DFT results

Q: What does RPBE at r²SCAN's lattice give for the N_i–Sn_Si complex in diamond cubic Si (charge +1, Cs symmetry, local vibrational mode: the 2nd highest of 3) (remark: the structure may be metastable in r2SCAN)?
A: The harmonic vibrational frequency (64-site supercell, single k-point) is 779 1/cm.

Task: estimate the rev-vdW-DF2 result for the band of the umbrella of CH3 bonded to C (one mode per cell) at the reacting site after the step O-H* + Si(nPr)Cl3 → O-Si(nPr)Cl2* + HCl on amorphous SiO2 slab bearing 4.1 OH per square nanometer of surface (1.5 nm² supercell) (remark: such values missed their lab check in r2SCAN+rVV10; one small patch, and a learned potential made the glass; the product may have lower forms).
Answer: ω_harm 1362 1/cm

Q: What does r²SCAN+rVV10 give for the band of the Si-Cl stretch of Cl bonded to Si (mixed with the motion of the slab's own bonds; one mode per cell) at the reacting site after the step O-H* + SiH2Cl2 → O-SiH2Cl* + HCl on hydroxylated α-Al2O3(0001) surface with 15.3 bridging OH groups per nm² (1.4 nm² supercell) (remark: such values missed their lab check in r2SCAN+rVV10; the product may have lower forms; less sure, as it couples to atoms that were held)?
A: The ω_harm is 489 1/cm.

Task: estimate the rev-vdW-DF2 result for the band of the C-H stretch of CH3 bonded to C (mixed with the C-H stretch of CH2 bonded to C and N; the 2nd highest in wavenumber of 3 such; one mode per cell) at the reacting site after the step Hf(NEtMe)4 → Hf(NEtMe)3* + NEtMe* on Si3N4(0001) (β phase, clean surface) (1.5 nm² supercell) (remark: such values missed their lab check in r2SCAN+rVV10; the product may have lower forms).
Answer: ω_harm 2943 1/cm

Task: estimate the r2SCAN result for the O_i–H_i complex in o-HfO2 (Pca2_1, #29) (charge +1, at a 3-fold site of O, C1 symmetry, local vibrational mode: the 3rd highest of 4, a bend or wag of H across its bond to O) (remark: the structure may be metastable in r2SCAN).
Answer: harmonic vibrational wavenumber 964 1/cm and ω_harm (¹⁶O→¹⁸O, one O at 0.97 Å from defect H) 961 1/cm